DFT results

Formula, Space group, Case, Method, Remark, Result
reaction Ni(CH2CHCH2)2* → Ni(CH2CHCH2)* + CH2CHCH2* on Ni-terminated δ-Ni2Si(100) (axes b < a < c) precovered with 6.7 CH3 per nm², -, 1.05 nm² cell, rev-vdW-DF2, "this method missed its lab check on clean surfaces' barriers; the layer rearranges into a higher form than its reference, and a lower one may exist; DFT didn't follow the whole path", reaction barrier measured from the adsorbed reactant 1.55 eV; transition-state energy relative to the gas-phase reactant 1.06 eV
amorphous In-Zn oxide (In:Zn = 5:1), -, "In atom (with a share of the trapped electrons; neighbours O at 2.09, 2.10, 2.12 and 2.22 Å; nearest metal In at 2.90 Å; 1.9 Å from the defect) at an O vacancy (charge 0; the missing O was bonded to 4 In; nearest metals In at 1.9 Å, In at 1.9 Å, In at 2.3 Å, In at 2.4 Å and In at 3.8 Å)", LAK on r2SCAN geometries, "such values missed their lab check, which had only other elements; a learned potential made the glass; it may ionize in a larger cell", ¹¹⁵In quadrupolar coupling constant C_Q -76 MHz; EFG tensor asymmetry 0.77
"Al2O3 (amorphous, bare surface)", -, "surface Al atom (bonded to 3 O, and to Br of the adsorbate; 0.1 Å below the adsorbate-free surface's top heavy atom) beside reacted HBr (split into Br (on Al) and H (on O)), coverage 0.90 per nm²", HSE06 ΔSCF on r2SCAN+rVV10 geometries, "its lab check passed, but had no case like this; one small patch, and a learned potential made the glass; other products may be lower", Al 2p3/2 binding energy shift relative to the substrate peak -0.10 eV
SMoSe/SeMoS bilayer of Janus MoSSe in the AbA BcB configuration, -, "at -4% biaxial strain, sites lettered from the bottom, anions in capitals", LDA, not checked against measurements, vertical separation between the closest atomic planes of neighboring layers 3.196 angstrom; potential step (top vacuum minus bottom vacuum) -27.5 mV; in-plane rigid-layer mode frequency 18.9 cm^-1; LB mode frequency (rigid-layer approximation) 30.3 cm^-1; VB splitting at K (top two bands) 36 meV; mean on-site electrostatic potential of the top layer with respect to that of the bottom layer -23.2 mV
"Ge(100)-(2×1), with one H on each dimer atom, after replacing 0.8 H per nm² by Br", -, "removal of one surface atom as GeBr(g), 1.28 nm² cell", HSE06//r2SCAN+rVV10, not checked against measurements; an upper bound, "energy of removal at the most favourable site found, using surface ligands where any are needed 4.92 eV"
low quartz (silicon dioxide), -, "Ga–S defect pair (Ga(Si)–S(O)), charge 0, spin 1/2, about C1 symmetry, nucleus: Si with 3 O at 1.59 to 1.60 Å and 1 S at 2.12 Å, 2.12 Å from the atom with the most spin", r2SCAN on HSE06 geometries, the isotropic part lacks core polarization, ²⁹Si Fermi contact term 26.2 MHz; anisotropic ²⁹Si hyperfine constant b (A∥ = a + 2b) 0.65 MHz
metal-ferroelectric-metal stack of (111)-oriented Pca2_1 Hf0.5Zr0.5O2 and Pt(111) electrodes at zero bias, -, "6 cation planes thick, ordered alloy, fcc Pt strained to fit the film, abrupt single-domain model, polarization counted from cubic fluorite, with 1/2 H added for each outermost cation at its top interface, polarized toward the top interface, at the interface that the polarization points toward", r2SCAN+rVV10, not checked against measurements; an electrode reconstructed, "number of contacts from film Hf to electrode Pt, normalized by interface area 15.5 per nm²; d_min(Hf_film–Pt_electrode) 2.93 angstrom; ⟨d⟩ of Hf(film)–Pt(electrode) contacts 3.33 angstrom; number of contacts from film Zr to electrode Pt, normalized by interface area 11.0 per nm²; d_min(Zr_film–Pt_electrode) 3.06 angstrom; ⟨d⟩ of Zr(film)–Pt(electrode) contacts 3.25 angstrom"
polar Pca2₁ HfO2 containing Sr on 6.25% of cation sites together with compensating O-site vacancies on 3.12% of O sites, -, "(111) film at -2% biaxial strain, one quasi-random Hf30Sr2O62 cell, uniform polarization reversal with the polar and spacer layers swapping roles", LDA, the same calculation in r2SCAN+rVV10 missed its lab check; real films switch at far lower fields, "intrinsic coercive field from the maximum slope of the switching path, forward 8.3 MV/cm; backward intrinsic coercive field (maximum-slope estimate from the switching path) 4.3 MV/cm"
amorphous In-Ga-Zn oxide (In:Ga:Zn = 1:3:6), -, "Ga atom (bonded to 4 O at 1.85 to 1.92 Å), defect-free, quenched sample 6", HSE06 on r2SCAN geometries, such values missed their lab check; a learned potential made the glass, ⁷¹Ga QCC (C_Q) 22.6 MHz
Al3 Ni2, P-3m1, "O atoms randomly occupying interstitial sites, 6.0 per 100 lattice sites, begun near sites of Ni, with those atoms pushed between the sites instead, atoms at rest, averaged over directions", r2SCAN + Kubo-Greenwood on PBEsol geometries, not checked against measurements; not fully relaxed, ρ0 112 μΩ·cm; ρ_res/c (c = defect concentration) 19 μΩ cm per % of sites
"gallium zinc oxide (amorphous, 1 Ga per 2 Zn)", -, "Ga atom (neighbours O at 1.86, 1.88, 1.88 and 1.92 Å; nearest metal Zn at 2.80 Å; 4.9 Å from the defect) at an O vacancy holding one H (charge 0; as H on metal; the missing O was bonded to 3 Ga; nearest metals Ga at 1.7 Å, Ga at 1.9 Å, Ga at 2.3 Å, Zn at 3.4 Å and Zn at 3.7 Å)", LAK on r2SCAN geometries, a learned potential made the glass; it may ionize in a larger cell; this form is never the stable one in HSE06, s-like net spin within the atom's PAW radius 0.009 electrons; p contribution to the atom's net spin in its projector augmented-wave (PAW) sphere 0.005 electrons; l = 2 spin population in the atom's PAW augmentation sphere 0.001 electrons
"transfer of one hydrogen atom from CH3OH* to the surface, leaving CH2OH*, on Ir(111) initially covered with 1.9 EtCp groups/nm²", -, 1.61 nm² cell, rev-vdW-DF2, -, "carbon-hydrogen distance in the activated complex (bond being broken) 1.51 angstrom; imaginary frequency of the transition state (magnitude, rigid slab) 781 cm^-1; net charge on the adsorbate at the saddle point (Bader partitioning) 0.03 e; ZPE difference between transition state and initial state -0.13 eV"